First-principles data

r2SCAN-D4//ωB97X-D3(BJ) gives the electron-induced loss of a singly charged chlorine cation from gas-phase HfFCl leaving neutral HfF and 2 free electrons (remark: not checked against measurements) a thermodynamic threshold (T = 0 K) of 18.23 eV.